Q: What does DFT-r2SCAN give for Ti3Ni5 (space group P4/mmm, #123)?
A: The density is 7.29 g/cc, the energy relative to competing phases is 33 meV per atom, the atomization energy per atom is 5.05 eV per atom and the density of states at the Fermi level is 0.55 per eV per atom.

Q: What does DFT-r2SCAN give for YAu6Si2 (space group P4/mmm, #123)?
A: The density is 13.57 g/cc, the energy relative to competing phases is 10 meV per atom, the atomization energy per atom is 4.14 eV per atom and the density of states at the Fermi level is 0.31 per eV per atom.

Q: What does DFT-r2SCAN give for Sr3MgAu3 (space group C2/m, #12)?
A: The density is 7.32 g/cc, the energy relative to competing phases is 22 meV per atom, the atomization energy per atom is 3.19 eV per atom and the density of states at the Fermi level is 0.47 per eV per atom.

Task: estimate the r2SCAN+rVV10 result for Ti3NiZn2 (space group P4mm, #99).
Answer: density 6.35 g/cc, energy relative to competing phases 43 meV per atom, atomization energy per atom 4.10 eV per atom and density of states at the Fermi level 0.53 per eV per atom

Task: estimate the DFT-r2SCAN result for LuCuO2 (space group R-3m, #166).
Answer: density 9.56 g/cc and atomization energy per atom 5.74 eV per atom

Task: estimate the DFT-r2SCAN result for Ti2FePd9 (space group P4/mmm).
Answer: density 10.48 g/cc, energy relative to competing phases -1 meV per atom, atomization energy per atom 4.75 eV per atom and density of states at the Fermi level 0.26 per eV per atom

Q: What does DFT-r2SCAN give for La8NiZn7C8 (space group Cm)?
A: The density is 5.97 g/cc, the energy relative to competing phases is 43 meV per atom, the atomization energy per atom is 4.79 eV per atom and the density of states at the Fermi level is 0.78 per eV per atom.

Task: estimate the DFT-r2SCAN result for Al2SiO5 (space group Pnnm).
Answer: density 3.15 g/cc, energy relative to competing phases -4 meV per atom and atomization energy per atom 6.46 eV per atom
Experimentally, it has a density of 3.15 g/cm³ (andalusite).

Q: What does DFT-r2SCAN give for Y3Ag3Ga8 (space group Immm, #71)?
A: The density is 7.25 g/cc, the energy relative to competing phases is 1 meV per atom, the atomization energy per atom is 3.63 eV per atom and the density of states at the Fermi level is 0.21 per eV per atom.

Q: What does DFT-r2SCAN give for RbCu4Se3 (space group P4/mmm, #123)?
A: The density is 5.92 g/cc, the energy relative to competing phases is 12 meV per atom and the density of states at the Fermi level is 0.39 per eV per atom.

Q: What does r2SCAN+U give for CoMnSb2O6 (space group C2/c, #15)?
A: The density is 6.24 g/cc and the energy relative to competing phases is 180 meV per atom.

Q: What does r2SCAN+rVV10 give for Ba3CuAg (space group P2_1/m, #11)?
A: The density is 4.55 g/cc, the energy relative to competing phases is 52 meV per atom, the atomization energy per atom is 2.84 eV per atom and the density of states at the Fermi level is 0.69 per eV per atom.

Q: What does DFT-r2SCAN give for CaB4 (space group P4/mbm, #127)?
A: The density is 2.65 g/cc, the energy relative to competing phases is -19 meV per atom, the atomization energy per atom is 5.84 eV per atom and the density of states at the Fermi level is 0.13 per eV per atom.

Q: What does r2SCAN+rVV10 give for ZnAu2SnTe3S (space group Cc)?
A: The density is 7.17 g/cc, the energy relative to competing phases is 166 meV per atom and the atomization energy per atom is 3.11 eV per atom.

Task: estimate the r2SCAN+rVV10 result for AgIn15As16 (space group I-43m, #217).
Answer: density 5.63 g/cc, energy relative to competing phases 48 meV per atom, atomization energy per atom 3.16 eV per atom and density of states at the Fermi level 0.18 per eV per atom

Task: estimate the r2SCAN+rVV10 result for K5CuAs2 (space group P6_3/mmc, #194).
Answer: density 2.60 g/cc, energy relative to competing phases -3 meV per atom and atomization energy per atom 2.32 eV per atom